Calculated properties

When rhombohedral antimony triiodide is calculated with PBE+D3(BJ), the hole conductivity effective mass (directional harmonic mean) is 1.365 m_e.
When scandium tantalate [#119] is calculated with mBJ (remark: doubtful), the hole conductivity effective mass (directional harmonic mean) is 2.442 m_e.
We ran RPBE+D3 on Al2 Ga1 In1 O6 [#146] (remark: doubtful) and found that its hole conductivity effective mass (directional harmonic mean) is 1.723 m_e.
We ran r2SCAN on Al2 Ga4 N1 P5 [#5] and found that its hole conductivity effective mass (directional harmonic mean) is 0.296 m_e, its maximum phonon frequency at Γ (simulation cell) is 589.3 1/cm and its mixing energy relative to Ga2AlN3 and Ga2AlP3 in the I-4m2 structure is 81.78 meV per atom.
We ran r2SCAN on Cd2Zn4S3TeSe2 [Cm] (remark: doubtful) and found that its hole conductivity effective mass (directional harmonic mean) is 0.521 m_e.
When Ga3 In2 N6 Sc1 [#8] is calculated with PW91, the hole conductivity effective mass (directional harmonic mean) is 0.464 m_e.
When Hf1 O6 Sr2 Ti1 [#87] is calculated with PBE (remark: doubtful), the hole conductivity effective mass (directional harmonic mean) is 1.783 m_e.
When N2 S1 Ti2 [#36] is calculated with r2SCAN (remark: doubtful), the hole conductivity effective mass (directional harmonic mean) is 1.461 m_e.